Simulation summary

formula; functional; remark; valence offset (film less substrate) [eV]; conduction offset (film less substrate) [eV]
Pnma CuSbS₂(001) with a R3̄m SrNiF₆(101̄0) overlayer; r2SCAN+rVV10 with HSE06 band edges; -; -2.80; -0.60
P4mm PbTiO₃(100) with an I4₁/amd ZrSiO₄(100) overlayer; r2SCAN+rVV10 with HSE06 band edges; -; -1.24; 2.39
R3̄m RbTbSe₂(101̄1) with a P4̄m2 AlInP₂(112) [zincblende (110)] overlayer; r2SCAN+rVV10 with HSE06 band edges; 4f levels left out; 0.42; 0.06
P21/c NdCuS2(001) on R-3m RbSmS2(0001); r2SCAN+rVV10 with HSE06 band edges; 4f levels left out; -1.68; -2.70
Fm3̄m K₂Pt(110) with an Immm RbO(011) overlayer; r2SCAN+rVV10 with HSE06 band edges; -; 0.00; 1.67
Pm-3m RbAu(100) on Fm-3m NiO(100); r2SCAN+rVV10 with HSE06 band edges; -; 1.71; -2.74
P2/c GdTaO₄(111̄) with a P6₃mc CdS(112̄0) overlayer; r2SCAN+rVV10 with HSE06 band edges; 4f levels left out; 1.85; -1.56
C2/c Nb₂O₅(100) with a P6₃/mmc AgCoO₂(0001) overlayer; r2SCAN+rVV10 with HSE06 band edges; -; 2.69; 1.38
I4̄2d ZnSnAs₂(100) with a F4̄3m CuI(100) overlayer, fit 3; HSE06 hybrid DFT; not checked against measurements; 0.20; 2.09
P4₁2₁2 SiO₂(101) with a R3̄ NiTiO₃(0001) overlayer; r2SCAN+rVV10 with HSE06 band edges; -; 2.27; -1.12
R-3m BaSiF6(11-20) on R-3m TlErS2(0001); r2SCAN+rVV10 with HSE06 band edges; 4f levels left out; -6.33; 2.18
P-4m2 AlInAs2(001) [zincblende (100)] on I-42d MgSiAs2(001), fit 2; HSE06 hybrid DFT; not checked against measurements; 0.12; -0.22
P4₂/mmc PtS(110) with a P3̄m1 BaMg₂Sb₂(101̄1) overlayer; r2SCAN+rVV10 with HSE06 band edges; -; 0.29; -0.11
P4̄m2 InGaAs₂(001) [zincblende (100)] with an I4̄2d CuAlTe₂(001) overlayer, fit 4; r2SCAN+rVV10; not checked against measurements; 0.46; 1.78
I4̄2d CuInSe₂(110) with an I4̄2d CdGeAs₂(110) overlayer; HSE06 hybrid DFT; not checked against measurements; 0.25; -0.03
R3m MoS2(0001) on I41/a SrZnF4(101); r2SCAN+rVV10 with HSE06 band edges; -; 3.36; -2.88